Calculated properties

Within r2SCAN+rVV10, Sr₂TiO₄(001) on a LaOF(001) substrate, fit 3 is found to have a work of separation (WoS) of 0.772 J/m2, a minimum distance across the interface d_min of 2.37 angstrom and an interface dipole potential of -1.45 eV.
Ba₃MgNb₂O₉(01-11) deposited on AlGaAs₂(001) [zincblende (100)], fit 3 was studied in r2SCAN+rVV10 with HSE06 band edges, where its barrier height for holes going from Ba₃MgNb₂O₉ to AlGaAs₂ equals -2.74 eV and its barrier height for electrons going from AlGaAs₂ to Ba₃MgNb₂O₉ equals -0.230 eV.
R-3m RbSmSe2(10-14) on F-43m AlP(110) was studied in r2SCAN+rVV10, where its work of separation (WoS) equals 0.367 J/m2, its minimum distance across the interface d_min equals 2.32 angstrom and its interface dipole potential equals -1.31 eV.
Within r2SCAN, Ti3Al2O in P4132 is found to have a modulus of rigidity of 112 GPa and an E-modulus of 271 GPa.
Within r2SCAN+rVV10 with HSE06 band edges, TaP(001) deposited on Cu₂MgSiSe₄(010), fit 3 (remark: this method failed a lab check: a barrier's change between two metals on one substrate) is found to have a Schottky barrier height for electrons of 1.26 eV and a Schottky barrier height for holes of 0.859 eV.
Within r2SCAN+rVV10, InP(100) on a RuS₂(100) substrate is found to have a work of separation (WoS) of 1.38 J/m2, a minimum distance across the interface d_min of 2.58 angstrom and an interface dipole potential of -0.499 eV.
Within r2SCAN+rVV10, LiPd(10-10) on a Zr₂InN(0001) substrate is found to have a work of separation (WoS) of 4.11 J/m2, a minimum distance across the interface d_min of 2.68 angstrom and a ΔΦ (LiPd relative to Zr₂InN) of -0.0694 eV.
an AlAsP (75% P)/AlAsP (43.75% P) heterostructure, (001) orientation, at the in-plane lattice constant of GaAs was studied in HSE06 + spin-orbit coupling, where its barrier height for electrons going from AlAs₀.₂₅P₀.₇₅ to AlAs₀.₅₆₂₅P₀.₄₃₇₅ equals 0.140 eV, its barrier height for holes going from AlAs₀.₂₅P₀.₇₅ to AlAs₀.₅₆₂₅P₀.₄₃₇₅ equals -0.0966 eV, its calculated energy gap of AlAs₀.₂₅P₀.₇₅ equals 1.87 eV and its calculated energy gap of AlAs₀.₅₆₂₅P₀.₄₃₇₅ equals 1.91 eV.
Pr₂O₂S(0001) on a Ta₃N₅(001) substrate was studied in r2SCAN+rVV10, where its work of separation (WoS) equals 1.64 J/m2, its minimum distance across the interface d_min equals 2.03 angstrom and its interface dipole potential equals -0.193 eV.
NiSb(10-10) deposited on RuAl₂(101) was studied in r2SCAN+rVV10 with HSE06 band edges (remark: this method failed a lab check: a barrier's change between two metals on one substrate), where its Schottky barrier height for electrons equals 0.806 eV and its Schottky barrier height for holes equals -0.212 eV.
Al(111) on a BiTaO₄(100) substrate, fit 2 was studied in r2SCAN+rVV10, where its minimum distance across the interface d_min equals 1.78 angstrom.
Within r2SCAN+rVV10, CoSi₂(110) on a NaAlF₄(010) substrate is found to have a minimum distance across the interface d_min of 2.64 angstrom and an interface dipole potential of 1.22 eV.
Pnma Sr3GeO(100) on P2/c MgWO4(110) was studied in r2SCAN+rVV10 with HSE06 band edges, where its barrier height for holes going from Sr₃GeO to MgWO₄ equals 4.72 eV and its barrier height for electrons going from MgWO₄ to Sr₃GeO equals 0.561 eV.
TmMg(110) on a Nb₂O₅(100) substrate was studied in r2SCAN+rVV10, where its minimum distance across the interface d_min equals 1.96 angstrom and its interface dipole potential equals -1.42 eV.
Within r2SCAN+rVV10 with HSE06 band edges, GeSe monolayer in contact with Ni(111) (remark: the sheet didn't stay whole; this method failed a lab check: a barrier's change between two contacts, against spectra) is found to have a Schottky barrier height for electrons of 0.914 eV and a Schottky barrier height for holes of 0.956 eV.
Within r2SCAN, HfN₂Zr in P4/mmm is found to have a compression modulus of 273 GPa.
Within r2SCAN+rVV10, Pt(100) on a Sb₂S₃(100) substrate, fit 2 (remark: this method failed a lab check: work of separation) is found to have a work of separation (WoS) of 2.00 J/m2.
LaRh(010) on a NiSi₂(110) substrate, fit 2 was studied in r2SCAN+rVV10, where its work of separation (WoS) equals 2.16 J/m2, its minimum distance across the interface d_min equals 2.39 angstrom and its ΔΦ (LaRh relative to NiSi₂) equals -1.83 eV.
Within r2SCAN+rVV10 with HSE06 band edges, Ag₂BaGeS₄(100) deposited on GaAs(111)B is found to have a barrier height for holes going from Ag₂BaGeS₄ to GaAs of -0.333 eV and a barrier height for electrons going from GaAs to Ag₂BaGeS₄ of -0.0126 eV.
TaB₂(0001) on an AlGaAs₂(112) [zincblende (110)] substrate was studied in r2SCAN+rVV10 (remark: this method failed a lab check: work of separation), where its work of separation (WoS) equals 2.88 J/m2.
Within r2SCAN+rVV10, Ta(110) on a BiInO₃(100) substrate is found to have a minimum distance across the interface d_min of 1.98 angstrom and an interface dipole potential of -0.188 eV.
Ti₃Tc on a-HfO₂ was studied in r2SCAN (remark: a learned potential made the glass), where its separated-electrode WF equals 3.62 eV and its work of separation W_sep without relaxation equals 3.95 J/m2.
Within r2SCAN+rVV10, P63/mmc Ti3Al(0001) on Pm-3m Ti3AlC(111) is found to have a work of separation (WoS) of 5.65 J/m2, a minimum distance across the interface d_min of 2.10 angstrom and a ΔΦ (Ti₃Al relative to Ti₃AlC) of -1.17 eV.
BiOI on WSi2N4 was studied in r2SCAN+rVV10, where its interface binding energy equals 15.6 meV/Å², its interlayer distance d equals 3.52 angstrom and its interface dipole energy equals 0.0541 eV.